DFT results

At the HSE06 level, ZnGe<sub>4</sub>S<sub>5</sub> in P3m1 shows a computed lowest direct bandgap of 1.56 eV.

According to HSE06, K<sub>2</sub>Zn<sub>2</sub>AlAs<sub>3</sub> in P3m1 has a computed lowest direct bandgap of 1.19 eV.

At the HSE06 level, CaZrN<sub>2</sub> in R-3m shows a computed lowest direct bandgap of 2.14 eV.

At the HSE06 level, double perovskite Ba<sub>2</sub>InTaO<sub>6</sub> shows a computed lowest direct bandgap of 5.97 eV, a bandgap calculated with spin–orbit coupling (SOC) of 5.88 eV, a mass density of 7.77 g/cm³ and an energy above the convex hull of competing phases of -65 meV per atom.

At the HSE06 level, SrAuN in Pnma shows a computed lowest direct bandgap of 1.43 eV.

At the HSE06 level, Li2CuAlSb2 in P-4m2 shows a computed lowest direct bandgap of 1.03 eV and a mass density of 4.80 g/cm³.

At the HSE06 level, KPbHS<sub>2</sub> in R3m shows a computed lowest direct bandgap of 3.06 eV.

According to HSE06, Ba(H<sub>2</sub>O<sub>2</sub>)<sub>2</sub>(O<sub>2</sub>) in C2/c has a computed lowest direct bandgap of 5.20 eV.

At the r2SCAN+rVV10 level, Na<sub>5</sub>AgTe<sub>3</sub> in P3m1 shows a computed lowest direct bandgap of 1.65 eV.

According to r2SCAN, Mg<sub>3</sub>ScAl<sub>5</sub>Si<sub>3</sub>N<sub>12</sub> in P1 has a computed lowest direct bandgap of 4.31 eV.

At the r2SCAN+rVV10 level, LiGaGeSe<sub>4</sub> in I-4 shows a computed lowest direct bandgap of 2.37 eV.

At the HSE06 level, Ca<sub>3</sub>CdBr<sub>8</sub> in R-3m shows a computed lowest direct bandgap of 4.28 eV.

According to HSE06, α-PdCl2 in Pnnm has a computed lowest direct bandgap of 2.84 eV.

According to HSE06, CdIBr in P3m1 has a computed lowest direct bandgap of 3.20 eV.

According to HSE06, KLiSiF<sub>6</sub> in F-43m has a computed lowest direct bandgap of 10.44 eV.

At the HSE06 level, Sn<sub>3</sub>P<sub>4</sub>O<sub>12</sub>F<sub>6</sub> in P-1 shows a computed lowest direct bandgap of 3.31 eV.